First-principles data

| Compound | System | Functional | Remark | Result |
|---|---|---|---|---|
| bare Ge(001)-2×1 surface | reaction C2H4(g) → C2H4* (addition to dangling bonds; one C atom bonds to each site) at neighbouring atoms of two dimers in one row (bare Ge and bare Ge), in-plane supercell area 2.56 nm² | transition-state theory on rev-vdW-DF2//r²SCAN+rVV10 | r2SCAN+rVV10 missed its lab check on barriers | log₁₀ of the rate of crossing the barrier from the gas, per free site, in s⁻¹, at p = 1 Torr and T = 300 °C 3.3; log₁₀ of the rate of crossing the barrier from the gas, per free site, in s⁻¹, at p = 1 Torr and T = 400 °C 3.1; log₁₀ of the rate of crossing the barrier from the gas, per free site, in s⁻¹, at p = 1 Torr and T = 500 °C 3.0; log₁₀ of the first-order rate constant for reaction from the adsorbed state, in s⁻¹, at 300 °C 9.5; log₁₀ of the first-order rate constant for reaction from the adsorbed state, in s⁻¹, at 400 °C 9.9; log₁₀ of the first-order rate constant for reaction from the adsorbed state, in s⁻¹, at 500 °C 10.2 |
| beta-silicon nitride | C–vacancy complex (C_N–V_N), minimum-energy configuration at every charge state | r2SCAN | not checked against measurements | transition level ε(+2/0) measured from the VBM 0.48 eV; dε(+2/0)/dP, referenced to the VBM -25 meV/GPa; pressure coefficient of E_C − ε(+2/0) 40 meV/GPa |
| the aqueous cleavage of the In-Sb bond of In(OH)2(H2O)-SbH2 (a cluster model of InSb) by acid hydrolysis with H3O⁺ | 3 further explicit waters, etchant at 1 mol/L, hydrolysis | LC-ωPBE-D3(BJ)/SMD//B3LYP-D4 | this method missed its lab check; includes the metal's uptake of water; the metal may hold too few waters | ΔG_RC relative to isolated reactants (T = 25 °C) -27.2 kJ/mol; Gibbs energy of the first transition state relative to the separated reactants (3 H transfers, 25 °C) 77.5 kJ/mol; G_rel of the intermediate (bond retained, no new ligand but H₂O on the metal, T = 25 °C, isolated reactants as zero) 24.9 kJ/mol; Gibbs free energy change ΔG on going from the separated reactants to the second TS (In–Sb scission) at 25 °C 52.0 kJ/mol; Gibbs free energy of the product complex relative to the separated reactants at 25 °C 28.5 kJ/mol |
| gaseous InCl3(NH3)⁺ | doublet, cation of: amminetrichloroindium | ωB97X-D3(BJ) | - | maximum Hirshfeld net spin (α − β) at any one chlorine centre 0.50; sum of Hirshfeld atomic spin populations over the NH3 ligand 0.00 |
| CF3COOH on amorphous SiO2 bearing 2.1 nm⁻² –OSi(CH3)3 and 2.1 nm⁻² OH | associative (non-dissociative) adsorption at 0.69 nm⁻² | r²SCAN+rVV10 | one small patch, and a learned potential made the glass; the surface is metastable, as it has a lower form; at best metastable, as a reacted form is lower in r2SCAN+rVV10 | net Bader charge of the adsorbate -0.03 e; adsorption-induced vacuum level shift 0.12 eV |
| gas-phase ligand substitution of TiF4 with SiH3N(CH3)2, giving Ti(N(CH3)2)F3 and releasing SiH3F | - | r²SCAN-D4//ωB97X-D3(BJ) | not checked against measurements | enthalpy change of the reaction at 298 K -7.7 kJ/mol |
| reaction SiC* → C* + Si* on Si-terminated MnP-type RhSi(011) (axes b < a < c) | - | harmonic transition-state theory on optB88-vdW//rev-vdW-DF2 | the same calculation in rev-vdW-DF2 missed its lab check on barriers | base-10 logarithm of the per-site reverse rate constant in s⁻¹ at 300 °C and unit coverages 9.6 |
| gas-phase reaction Hf(OEt)4 + H2S → Hf(OEt)3(SH) + EtOH | - | ωB97M-V//PBE0-D3(BJ) | not checked against measurements; the saddle lies below the separated products; the barrier from the reactants' complex may be much higher | single-step enthalpy of the transition state relative to separated reactants at 298 K 10.2 kJ/mol; Gibbs free energy of activation at 298 K and 1 bar (one step, relative to separated reactants) 64 kJ/mol; Gibbs free energy of activation at 500 K and 1 bar (one step, relative to separated reactants) 100 kJ/mol; Gibbs free energy of activation at 700 K and 1 bar (one step, relative to separated reactants) 135 kJ/mol |
| gaseous AlH3(OMe2) | name: (dimethyl ether)trihydridoaluminium | CCSD(T)//ωB97X-D3(BJ) | not checked against measurements | vertical ionization potential 10.03 eV; IP_ad 8.76 eV |
| bare W(110) | reaction HfCp2Me2 → Hf(C5H5)2Me* + Me* (HfCp2Me2 = bis(cyclopentadienyl)dimethylhafnium) at a full inhibitor layer of (dimethylamino)trimethylsilane (bound by SiMe3(NMe2) → SiC5H14N* + ½ H2; 2.0 per nm²), 1.48 nm² cell | r²SCAN+rVV10 | not checked against measurements; the inhibitors move aside, over an unknown barrier | saddle-point energy relative to the isolated reactants 1.35 eV; activation energy from the adsorbed state 2.01 eV; inhibitor-induced shift in transition-state energy (inhibited minus uninhibited surface, each at its best site) 3.76 eV |
| low-density non-crystalline InGaZnO4 (mass density 4.75 g/cm³) | H atom (neighbours Zn at 1.77 Å (which has 3 O), In at 1.88 Å (4 O); nearest O at 2.80 and 2.83 Å) at an O vacancy holding one H (charge 0; as H on metal; the missing O was bonded to 1 In, 1 Ga and 1 Zn; nearest metals In at 1.7 Å, Zn at 2.2 Å, Zn at 3.2 Å, In at 3.4 Å and Ga at 3.4 Å) | HSE06 on r²SCAN geometries | a learned potential made the glass; this form is never the stable one in HSE06 | atomic s spin population ρ_s in the PAW sphere 0.005 electrons |
| zinc oxide | P at the O position (P_O), charge 0, spin 1/2, about C1 symmetry, nucleus: O with 4 Zn at 1.97 to 1.98 Å, 3.22 Å from the atom with the most spin | r²SCAN on HSE06 geometries | - | oxygen-17 quadrupole coupling constant (QCC) -0.74 MHz; spin density integrated over the atom's Voronoi cell 0.066 electrons |